Computed values

ZnNaRb<sub>2</sub>F<sub>6</sub> in I4/mmm, tetragonal (with the lattice vectors of K<sub>2</sub>NaZnF<sub>6</sub>) was studied in PET-MAD-S 1.6 (machine-learned potential), where its lowest zone-centre optic mode frequency (negative when imaginary) equals 101.5 cm^-1. Within GGA-PBEsol, NiNbTi in I4mm, tetragonal is found to have a lowest zone-centre optic mode frequency (negative when imaginary) of 148.2 cm^-1. Within HSE, Ba<sub>4</sub>As<sub>2</sub>HBr in R-3m, rhombohedral (ε<sub>biax</sub> = +3% in the (0001) plane, all other strains zero) is found to have a lowest zone-centre optic mode frequency (negative when imaginary) of 24.79 cm^-1. HfZrNi4B4 in Cmmm was studied in HSE, where its lowest zone-centre optic mode frequency (negative when imaginary) equals 147.8 cm^-1. SnTi<sub>2</sub> in P6<sub>3</sub>/mmc, hexagonal (8 GPa) was studied in r²SCAN, where its lowest zone-centre optic mode frequency (negative when imaginary) equals 78.45 cm^-1. TaHfCSb in P-6m2, hexagonal was studied in PET-OMat-S (machine-learned potential), where its lowest zone-centre optic mode frequency (negative when imaginary) equals 56.58 cm^-1. ZrSnCl<sub>6</sub> in R-3, rhombohedral (uniaxial [0001] strain of -0.8%) was studied in GGA-PBEsol, where its lowest zone-centre optic mode frequency (negative when imaginary) equals 51.34 cm^-1. Within r²SCAN, Ir<sub>2</sub>Ti<sub>2</sub>Ca in I4/mmm, tetragonal is found to have a lowest zone-centre optic mode frequency (negative when imaginary) of 110.5 cm^-1. InAl4P5 in R3m (at 4.5 GPa) was studied in HSE, where its lowest zone-centre optic mode frequency (negative when imaginary) equals 52.38 cm^-1. Within GGA-PBEsol, tetragonal HfSrO<sub>3</sub> (+3% equibiaxial strain in (100)) is found to have a lowest zone-centre optic mode frequency (negative when imaginary) of -65.57 cm^-1, a direction-averaged optical dielectric constant of 4.495 and a polarization-averaged long-wavelength refractive index of 2.120. Within PET-OMAD-S (machine-learned potential), AgInGa4S4Se4 in P-42m (+2.25% shear strain between [110] and [001]) is found to have a lowest zone-centre optic mode frequency (negative when imaginary) of 34.35 cm^-1. Within r²SCAN, CsTiO6Cl in P312 (+1.2% biaxial strain in the (0001) plane) is found to have a lowest zone-centre optic mode frequency (negative when imaginary) of 59.73 cm^-1, a direction-averaged optical dielectric constant of 3.640 and a polarization-averaged long-wavelength refractive index of 1.908. Within rVV10, PtZrSe<sub>3</sub>Te in P3m1, trigonal is found to have a lowest zone-centre optic mode frequency (negative when imaginary) of 26.71 cm^-1. full-Heusler SnPd<sub>2</sub>Y was studied in LDA, where its lowest zone-centre optic mode frequency (negative when imaginary) equals 67.96 cm^-1. Within HSE, Sc4PAsBi2 in P2/m is found to have a lowest zone-centre optic mode frequency (negative when imaginary) of 70.51 cm^-1. AuCuCs<sub>2</sub>I<sub>6</sub> in I4/mmm, tetragonal was studied in GGA-PBEsol, where its lowest zone-centre optic mode frequency (negative when imaginary) equals 22.83 cm^-1. Sn<sub>7</sub>STe<sub>6</sub> in R-3m, rhombohedral was studied in SevenNet-0 (machine-learned potential), where its lowest zone-centre optic mode frequency (negative when imaginary) equals -63.15 cm^-1. CuAg<sub>4</sub> in I4/mmm, tetragonal was studied in PET-OMat-S (machine-learned potential), where its lowest zone-centre optic mode frequency (negative when imaginary) equals 64.39 cm^-1. Within GGA-PBEsol, Zn<sub>2</sub>CsBO<sub>3</sub>Cl<sub>2</sub> in R32, rhombohedral (-0.5% equibiaxial strain in (0001)) is found to have a lowest zone-centre optic mode frequency (negative when imaginary) of 34.96 cm^-1. CuCoTi in Cmcm, orthorhombic was studied in r²SCAN, where its lowest zone-centre optic mode frequency (negative when imaginary) equals 89.19 cm^-1. zincblende BP in F-43m, cubic (-1% equibiaxial strain in (110)) was studied in r²SCAN, where its lowest zone-centre optic mode frequency (negative when imaginary) equals 827.0 cm^-1, its directionally averaged lattice thermal conductivity κ<sub>L</sub> at 300 K equals 524.6 W/m·K and its Tr(κ<sub>L</sub>)/3 at 300 K with zero isotopic mass variance equals 586.9 W/m·K. When unstrained BP (F-43m) is measured, the thermal conductivity is 490 W/(m K). Within rVV10, Ni<sub>5</sub>PTe<sub>2</sub> in I4/mmm, tetragonal (with the lattice vectors of Ni<sub>5</sub>AsTe<sub>2</sub>) is found to have a lowest zone-centre optic mode frequency (negative when imaginary) of 73.26 cm^-1. Within GGA-PBEsol, InBNP in Pmc21 is found to have a lowest zone-centre optic mode frequency (negative when imaginary) of 70.54 cm^-1. Within SevenNet-0 (machine-learned potential), PtFe<sub>7</sub> in Im-3m, cubic (with the lattice vectors of Fe<sub>7</sub>Ni) is found to have a lowest zone-centre optic mode frequency (negative when imaginary) of -76.73 cm^-1.